Computed values

an extra Zn atom in hydrogenated amorphous silicon carbide (SiC:H) with 42% H, Fermi level at mid-gap by DD-PBE0 on r2SCAN geometries (remark: not checked against measurements; the glass is a bond-switching model; no lower charge was tried) => most stable charge state 0.00 e
2H-aluminum nitride, Ca_Al, in its lowest form at each charge by HSE06 (remark: not checked against measurements) => transition level above the valence band top at a hydrostatic volume change of -1.5% (+1/0) 0.471 eV, transition level above the valence band top at a hydrostatic volume change of +1.5% (+1/0) 0.480 eV, transition level above the valence band top at -2% biaxial strain in the (001) plane (+1/0) 0.668 eV, transition level above the valence band top at +2% biaxial strain in the (001) plane (+1/0) 0.289 eV, transition level above the valence band top at -1% strain under uniaxial stress along [100] in the most favourable orientation (+1/0) 0.515 eV, transition level above the valence band top at +1% strain under uniaxial stress along [100] in the most favourable orientation (+1/0) 0.440 eV